{"compound": "CdMg2", "space_group": "C2/c", "method": "DFT-r2SCAN", "ρ(300 K) [μΩ·cm]": 7.1}
{"compound": "NbKS2", "space_group": "P-6m2", "method": "DFT-HSE06", "theoretical bandgap [eV]": 1.31}
{"compound": "Al2InN3", "space_group": "P-3m1", "system": "[1-100] axis strained uniaxially by +3%", "method": "DFT-r2SCAN", "remark": "without LO-TO splitting", "highest phonon wavenumber at q = 0 (without LO–TO splitting) [cm^-1]": 719}
{"compound": "Li2BaSrP2", "space_group": "P-3m1", "method": "N12", "volume [Å³/atom]": 22.7}
{"compound": "Au2SrBaP2", "space_group": "Imm2", "method": "PET-OMat-S (machine-learned potential)", "remark": "without LO-TO splitting", "highest phonon wavenumber at q = 0 (without LO–TO splitting) [cm^-1]": 277}
{"compound": "MoHfS2Te2", "space_group": "P-3m1", "method": "DFT-HSE06", "net spin moment [μB per atom]": 0.37}
{"compound": "α-magnesium sesquicarbide", "system": "biaxially strained by -2.4% in the (001) plane", "method": "DFT-PBEsol", "E_strained − E_unstrained [meV/atom]": 8.757, "⟨σ_∥⟩ (tension positive) [GPa]": -4.562}
{"compound": "In2AlMgSr2", "space_group": "Cm", "system": "[010] axis strained uniaxially by +0.75%", "method": "r2SCAN+D3(BJ)", "volume [Å³/atom]": 28.4}
{"compound": "CaPb2WO6", "space_group": "C2/m", "method": "DFT-HSE06", "theoretical bandgap [eV]": 3.05}
{"compound": "Be2Li2PSb", "space_group": "P4mm", "method": "DFT-PBEsol", "volume [Å³/atom]": 15.1}
{"compound": "Cu2Hg2Ga2TeS5", "space_group": "P1", "system": "on the lattice of Cu2Hg2In2TeS5", "method": "PET-OMAD-S (machine-learned potential)", "remark": "without LO-TO splitting", "highest phonon wavenumber at q = 0 (without LO–TO splitting) [cm^-1]": 303}
{"compound": "InPd3", "space_group": "Pm-3m", "system": "biaxially strained by +1.5% in the (111) plane", "method": "DFT (LDA)", "remark": "without LO-TO splitting", "highest phonon wavenumber at q = 0 (without LO–TO splitting) [cm^-1]": 208}
{"compound": "Mn5Ge", "space_group": "P-3m1", "method": "PET-OMat-S (machine-learned potential)", "compression modulus [GPa]": 142}
{"compound": "NiCo3Rh2Ti2", "space_group": "Fmmm", "system": "[001] axis strained uniaxially by +1.2%", "method": "DFT-r2SCAN", "remark": "without LO-TO splitting", "highest phonon wavenumber at q = 0 (without LO–TO splitting) [cm^-1]": 288}
{"compound": "BaSe2S", "space_group": "P-42_1m", "system": "[100] axis strained uniaxially by -1%", "method": "mBEEF", "E_strained − E_unstrained [meV/atom]": 0.193, "σ (uniaxial, tension positive) [GPa]": -0.262}
{"compound": "TiHfTaGe6", "space_group": "P2", "system": "at 3 GPa", "method": "r2SCAN+rVV10", "D(E) averaged from about 0.2 eV below to about 0.2 eV above E_F [states/eV per atom]": 0.277}
{"compound": "Na4ZnAs2", "space_group": "R-3m", "method": "DFT (LDA)", "volume [Å³/atom]": 25.2}
{"compound": "CdPt3O6", "space_group": "Cmmm", "method": "r2SCAN+rVV10", "theoretical direct band gap [eV]": 0.444}
{"compound": "TaW3N4", "space_group": "Cmm2", "method": "DFT-PBEsol", "lowest zone-center optical phonon frequency (negative if imaginary) [cm^-1]": 84.20, "electron-phonon coupling constant λ": 1.163, "mean free path l_e of conduction electrons at 300 K [nm]": 2.734}
{"compound": "LaBN2", "space_group": "R-3m", "method": "vdW-DF-C09", "remark": "doubtful", "directionally averaged hole effective mass (harmonic mean) [mₑ]": 0.769}
{"compound": "ZrYSb", "space_group": "P4/nmm", "method": "DFT-PBEsol", "lowest zone-center optical phonon frequency (negative if imaginary) [cm^-1]": 88.61}
{"compound": "NaC2Se2", "space_group": "C2/m", "method": "AM05", "E_form [eV/atom]": 0.15}
{"compound": "SnCo2Zr2", "space_group": "Cmmm", "method": "DFT-HSE06", "remark": "doubtful: it relaxed to a cell whose proportions differ from the given one's by over 8%", "lowest zone-center optical phonon frequency (negative if imaginary) [cm^-1]": 87.95}
{"compound": "Ti3Au", "space_group": "P4/mmm", "method": "DFT-r2SCAN", "lowest zone-center optical phonon frequency (negative if imaginary) [cm^-1]": 101.7}
{"compound": "AlZn2AgSe4", "space_group": "I-42m", "method": "PET-OMAD-S (machine-learned potential)", "G_VRH [GPa]": 23.70, "VRH-averaged elastic modulus E [GPa]": 62.99, "C11 [GPa]": 81.92, "C12 [GPa]": 51.49, "C13 [GPa]": 51.55, "C33 [GPa]": 80.23}
{"compound": "Ni10PtFe", "space_group": "C2/m", "method": "r2SCAN+rVV10", "E_form [eV/atom]": -0.06}
{"compound": "VY2SbO8", "space_group": "I-4m2", "method": "DFT-PBEsol", "volume [Å³/atom]": 13.9}
{"compound": "ZnNi2Pd", "space_group": "P4/mmm", "method": "BLYP", "D(E) averaged from about 0.2 eV below to about 0.2 eV above E_F [states/eV per atom]": 0.992, "electron spin polarization in an energy window around E_F [%]": -57.74, "maximum site-projected spin moment [μ_B]": 0.538}
{"compound": "TiZnIr2", "space_group": "P4/mmm", "method": "PET-OMAD-S (machine-learned potential)", "remark": "doubtful: the cell and its end members may not have kept one structure", "E_mix (ref. TiIr3 and TiZn3, both Pm-3m) [meV/atom]": -68.56}
{"compound": "Au4Ca4AsP3", "space_group": "Fmm2", "method": "HISS", "volume [Å³/atom]": 21.5}
{"compound": "Sc2CH2", "space_group": "P-3m1", "system": "+1% biaxial strain in the (0001) plane", "method": "DFT-PBEsol", "lowest zone-center optical phonon frequency (negative if imaginary) [cm^-1]": 217.0}
{"compound": "PbN3Cl", "space_group": "P2_1/m", "system": "[001] axis strained uniaxially by +0.8%", "method": "HISS", "theoretical direct band gap [eV]": 4.201}